Computed values

formula  symmetry  system  functional  E − E<sub>fcc</sub> [meV atom⁻¹]
Cu  R-3m  -  GFN1-xTB (tight binding)  3.77
hcp Au  P63/mmc  started as hcp  PET-OMAD-S (machine-learned potential)  5.08